Computed values

HSE06 run on rhombohedral Al8As3Sb5 (R3m) finished: a = 4.234 angstrom, c = 83.04 angstrom, D_calc = 4.055 g/cm^3, mean nearest-neighbour (NN) spacing = 2.560 angstrom, shortest Sb–X distance (X in the first shell) = 2.624 angstrom, distance from antimony to the furthest atom in its first coordination sphere = 2.665 angstrom
r2SCAN+D4 run on rhombohedral BaAs2O4 (R-3m) finished: computed minimum direct band gap = 3.038 eV
AM05 run on tetragonal tribasic sodium phosphate (I-42m), fixed Ag3PO4 cell finished: electron effective mass m* = 0.50 m_0
PBEsol run on tetragonal IrRhZnAl (P4_222) finished: total-energy difference E − E(ordered F-43m) = 2.295 meV/atom
r²SCAN run on monoclinic ZrNb2VN4 (P2/m), ferromagnetic (100) sheets with alternating magnetization finished: density of states within about 0.4 eV of the Fermi energy = 0.450 states/eV per atom, largest local magnetic moment (spin contribution) = 1.934 Bohr magnetons, energy relative to the solution obtained from ferromagnetic initial spins = 15.97 meV per V atom
r²SCAN run on rhombohedral TiMo3 (R-3m), ε_biax = +3% in the (11-20) plane, all other strains zero finished: mean nearest-neighbour (NN) spacing = 2.738 angstrom, shortest Mo–X distance (X in the first shell) = 2.738 angstrom, distance from molybdenum to the furthest atom in its first coordination sphere = 2.875 angstrom
PBEsol run on ZnSc2O (R-3m), on the lattice of MgSc2O finished: density of states within about 0.2 eV of the Fermi energy = 0.702 states/eV per atom, ⟨v_F⟩ = 2.822 10⁵ m/s, G_H = 34.69 GPa, Hill Young's modulus E_H = 85.63 GPa, elastic tensor component C11 = 141.1 GPa, elastic tensor component C12 = 26.23 GPa
PET-MAD-S 1.6 (machine-learned potential) run on rhombohedral Ta4C3P (R-3m) finished: E_form = -0.72 eV atom⁻¹
r²SCAN run on monoclinic trimagnesium diarsenide (C2/m) finished: electron effective mass m* = 0.33 m_0
vdW-DF2 run on trigonal PbSn2Te3 (P-3m1) finished: E_form = -0.39 eV atom⁻¹
PBEsol run on Ni3Mn3Ga2 (Pmmm) (remark: not the ground state) finished: D_calc = 8.462 g/cm^3, mean nearest-neighbour (NN) spacing = 2.506 angstrom, a = 3.737 angstrom, length of lattice vector b = 3.752 angstrom, c = 6.721 angstrom, mean distance between the manganese site and the 12 closest atoms = 2.562 angstrom
LDA run on monoclinic dipotassium pentaselenide (C2/m) finished: electron effective mass m* = 0.45 m_0
BEEF-vdW run on MoPdPt (Cmmm) finished: density of states within about 0.2 eV of the Fermi energy = 0.844 states/eV per atom
CHGNet 0.3.0 (machine-learned potential) run on tetragonal Ti4WCu3 (P4/mmm), (100) in-plane biaxial strain of -1.5% finished: E_strained − E_unstrained = 1.187 meV/atom, mean in-plane stress (negative in compression) = -0.842 GPa
r²SCAN run on hexagonal Ti6PtAl2 (P-62m), fixed Hf6PtAl2 cell finished: density of states within about 0.2 eV of the Fermi energy = 1.123 states/eV per atom
LDA run on tetragonal CoPdAs (P4/nmm), fixed CoCuAs cell finished: computed energy band gap = 0.00 eV
rVV10 run on monoclinic TaNbI6Br2 (C2), ε_[010] = +1.5%, uniaxial finished: electron effective mass m* = 1.24 m_0
PBEsol run on CdZn3SiO6 (R3m) finished: V/N = 11.4 Å³ per atom
PBEsol run on monoclinic SnSi4Ge4C (Cm), (100) in-plane biaxial strain of +1.5% finished: V/N = 20.2 Å³ per atom
r²SCAN run on orthorhombic Rh2Al3 (Fddd) finished: D_calc = 6.842 g/cm^3, mean nearest-neighbour (NN) spacing = 2.505 angstrom, a = 4.835 angstrom, length of lattice vector b = 8.720 angstrom, c = 13.21 angstrom, shortest interatomic distance involving Rh = 2.496 angstrom
LDA run on triclinic Co4Pt6Ni2CuAu3 (P1) finished: density of states within about 0.4 eV of the Fermi energy = 0.997 states/eV per atom, degree of spin polarisation around E_F = -52.14 %, largest local magnetic moment (spin contribution) = 1.844 Bohr magnetons
r2SCAN+rVV10 run on orthorhombic MgCd2SnO4 (Imm2) finished: a = 5.673 angstrom, length of lattice vector b = 5.831 angstrom, c = 7.738 angstrom, D_calc = 5.603 g/cm^3, mean nearest-neighbour (NN) spacing = 2.083 angstrom
PET-OMat-S (machine-learned potential) run on monoclinic SrCaFeN2 (C2/m) finished: V/N = 17.6 Å³ per atom
PBEsol+D3 run on As2Te3, sheet finished: E_vac − E_VBM = 4.75 eV